Computed values

crystal	case	theory	remark	result
HCO on the (111) surface of iridium precovered with 5.8 CH species per nm²	1.03 nm² cell	rev-vdW-DF2	-	net adsorbate charge (Bader partitioning of the electron density) -0.43 e; ΔΦ (after minus before adsorption) -0.02 eV; highest harmonic wavenumber of the adsorbate 2923 cm-1
CHCHCCHCHC* on Ru(10-11)	-	rev-vdW-DF2	-	net adsorbate charge (Bader partitioning of the electron density) -1.31 e; Δφ on adsorption at 0.93 nm² per adsorbate -0.71 eV; highest harmonic wavenumber of the adsorbate 3034 cm-1
CH3O on the (111) surface of rhodium precovered with 9.9 CO species per nm²	1.01 nm² cell	rev-vdW-DF2	-	net adsorbate charge (Bader partitioning of the electron density) -0.30 e; ΔΦ (after minus before adsorption) -0.53 eV; highest harmonic wavenumber of the adsorbate 3084 cm-1
CCHCHCC adsorbed on Mo(321)	-	rev-vdW-DF2	-	net adsorbate charge (Bader partitioning of the electron density) -2.34 e; Δφ on adsorption at 1.11 nm² per adsorbate -0.09 eV; highest harmonic wavenumber of the adsorbate 3026 cm-1
acetylacetone (enol) adsorbed on α-cristobalite SiO2(101) with 2.4 OSiMe3 and 2.4 OH per nm²	coverage 0.61 per nm², intact	r²SCAN+rVV10	distant slab atoms move, so it may depend on the cell's size; one of several forms of this termination; at best metastable, as a reacted form is lower in r2SCAN+rVV10	Bader net charge on the adsorbed molecule or its fragments 0.03 e; adsorption-induced change in vacuum level, ΔE_vac -0.55 eV